Within r2SCAN, Gd_Sc in wolframite-type TaScO₄ (on 1 of 4 sublattice sites) is found to have a cell spin magnetic moment of 7 Bohr magnetons and a maximum local spin moment of 6.744 Bohr magnetons.
Within BEEF-vdW, neutral Co_Al (next to 3 Al, 12 Co and 1 Ti) in Al₂Co₈NbTi (space group P3m1, trigonal) (relative to the pure elements, supercell of 36 atoms) (remark: doubtful: it includes the strain energy of another functional's geometry) is found to have a formation energy of 0.97 eV.
Neutral v_Li in SrLiP (space group P4/nmm, tetragonal) (relative to the pure elements, supercell of 24 atoms) was studied in vdW-DF-cx (remark: doubtful: it includes the strain energy of another functional's geometry), where its formation energy equals 1.83 eV.
Neutral v_Ba (next to 5 Ag and 2 Cu) in CuAg₃Ba₄ (space group Pmm2, orthorhombic) (relative to the pure elements, supercell of 32 atoms) was studied in HSE06 (remark: doubtful: it includes the strain energy of another functional's geometry), where its formation energy equals 1.49 eV.